Calculated properties

| Compound | Symmetry | Method | Result |
|---|---|---|---|
| CsAgZn2Cl6 | C2/c | r2SCAN+rVV10 | nearest neighbours (Zn–Cl) 2.21 Å; nearest neighbours (Ag–Cl) 2.72 Å; nearest neighbours (Cs–Cl) 3.40 Å |
| BiSc4Te2Se | P2/m | r2SCAN | wavelength (dip in reflectance) 540 nm; reflectance (dip in reflectance) 30 % |
| K2HfIrO6 | Fm-3m | r2SCAN | states at Fermi level with spin-orbit coupling 0.09 per eV per atom; cohesive energy with spin-orbit coupling 5.20 eV/atom |
| CsRbNaP | P-3m1 | r2SCAN+rVV10 | volume 35.2 Å³/atom |